Computed values

BaAl<sub>2</sub>O<sub>7</sub>B<sub>2</sub> in R32, gap: HSE06, wavelength: 420, thickness: 500 by r2SCAN with independent particles and HSE06's gap, at 420 nm → refractive index at 420 nm, if that lies below the direct gap 1.562, birefringence at 420 nm, if that lies below the direct gap 0.043